Within ωB97M-V//r2SCAN+rVV10, the reaction N-H* + HfI4 → N-HfI3* + HI on β-Si3N4(0001) with 6.0 OH and 6.0 NH per nm² (1.50 nm² cell) (remark: r2SCAN+rVV10 missed its lab check on barriers; includes a surface proton's move; other bonds change too; the saddle may be that of another motion; the slab has a lower form) is found to have an activation barrier (from the adsorbed state) of 2.64 eV.
The reaction N-H* + GaMe3 → N-GaMe2* + CH4 (first ligand exchange) on Si(100)-2×1 slab with one NH₂ on every dimer atom on one side of the row and one H on every dimer atom on the other (1.18 nm² supercell) was studied in HSE06-D3(BJ)//r2SCAN+rVV10 (remark: r2SCAN+rVV10 missed its lab check on barriers), where its activation barrier (from the adsorbed state) equals 1.35 eV, its transition-state energy (relative to the separated reactants) equals 0.31 eV, its reverse barrier (from the adsorbed products) equals 1.95 eV and its overall barrier (largest rise from any state to a later one, desorption included) equals 1.35 eV.
Within r2SCAN+rVV10, the reaction OH* + EtOH → OEt* + H2O (EtOH = ethanol) on amorphous Al2O3 with 7.2 OH per nm² (1.11 nm² cell) (remark: this method missed its lab check on barriers; one patch of a glass that a learned potential made; the slab has a lower form) is found to have an activation barrier (from the adsorbed state) of 0.96 eV and a transition-state energy (relative to the separated reactants) of -0.21 eV.
The reaction Hf(NEtMe)4 → Hf(NEtMe)3* + NEtMe* (dissociative adsorption) on bare α-quartz SiO2(0001), closed by siloxane bridges (1.44 nm² surface cell) was studied in HSE06-D3(BJ)//r2SCAN+rVV10 (remark: r2SCAN+rVV10 missed its lab check on barriers; may be largely strain), where its activation barrier (from the adsorbed state) equals 3.20 eV, its transition-state energy (relative to the separated reactants) equals 2.27 eV, its reverse barrier equals 0.04 eV and its overall barrier (largest rise from any state to a later one) equals 3.20 eV.
Within RPBE//r2SCAN+rVV10, the ligand transfer F* + Hacac → acac* + HF, which hands acac to a top Hf atom (originally bonded to 5 F and 1 O) on amorphous HfO2 with 6.7 F per nm² (1.19 nm² cell) (remark: r2SCAN+rVV10 missed its lab check on barriers; a higher saddle may lie on the way; one patch of a glass that a learned potential made; the barrier may be largely the molecule's release from another site; the saddle may be that of another motion; the surface is metastable, as it has a lower form) is found to have an activation barrier (from the adsorbed state) of 0.89 eV, a transition-state energy (relative to the separated reactants) of 0.32 eV and a reverse barrier (from an intermediate) of 0.45 eV.
Within rev-vdW-DF2//r2SCAN+rVV10, the reaction Ru(EtCp)2 → Ru(EtCp)* + EtCp* (Ru(EtCp)2 = bis(ethylcyclopentadienyl)ruthenium) on OH-terminated amorphous Ta₂O₅ (4.7 OH nm⁻²) (1.27 nm² supercell) (remark: r2SCAN+rVV10 missed its lab check on barriers; a lower path may exist; one patch of a glass that a learned potential made; the slab has a lower form) is found to have an activation barrier (from the adsorbed state) of 3.02 eV and a transition-state energy (relative to the separated reactants) of 1.82 eV.
Within RPBE//r2SCAN+rVV10, the reaction H2O(g) → OH* + H* (dissociative adsorption) at the two atoms of one dimer (bare Ge and bare Ge) on H-terminated Si(001)-(2×1) except at the reaction site (2.36 nm² surface cell) (remark: r2SCAN+rVV10 missed its lab check on barriers) is found to have an activation barrier (from the adsorbed state) of 0.80 eV, a transition-state energy (relative to the separated reactants) of 0.56 eV and a reverse barrier of 1.47 eV.
Within optB88-vdW//r2SCAN+rVV10, the reaction BuSH → SBu* + H* (by S-H scission; BuSH = butanethiol) on clean Cu(100) surface (1.01 nm² supercell) (remark: r2SCAN+rVV10 missed its lab check on barriers) is found to have an activation barrier (from the adsorbed state) of 0.48 eV and a transition-state energy (relative to the separated reactants) of -0.60 eV.
Within HSE06-D3(BJ)//r2SCAN+rVV10, the reaction Si-H* + aniline → Si-NHPh* + H2 on SiC (4H polytype, (0001) surface, one H bound to each top Si) (0.98 nm² supercell) (remark: r2SCAN+rVV10 missed its lab check on barriers; on the hexagonally stacked one of this polytype's two terraces) is found to have an activation barrier (from the adsorbed state) of 1.96 eV and a transition-state energy (relative to the separated reactants) of 1.38 eV.
The ligand transfer F* + SiHCl(CH3)2 → Cl* + SiHF(CH3)2, which hands Cl to the added Hf atom (originally bonded to 6 F) on HfF4(100) with one added HfF4 unit (1.52 nm² cell) was studied in HSE06-D3(BJ)//r2SCAN+rVV10 (remark: r2SCAN+rVV10 missed its lab check on barriers), where its activation barrier (from the adsorbed state) equals 0.80 eV, its transition-state energy (relative to the separated reactants) equals 0.00 eV, its reverse barrier (from the adsorbed products) equals 0.92 eV and its overall barrier (largest rise from any state to a later one, desorption included) equals 0.80 eV.
Within r2SCAN+rVV10, the ligand transfer F* + BCl3 → Cl* + BFCl2, which hands Cl to a top Zr atom (originally bonded to 6 F; already with 2 Cl in place of as many F) on ZrF₄ (β polymorph), (100) surface (1.54 nm² surface cell) (remark: this method missed its lab check on barriers) is found to have an activation barrier (from the adsorbed state) of 0.90 eV, a transition-state energy (relative to the separated reactants) of 0.37 eV and a reverse barrier (from an intermediate) of 0.25 eV.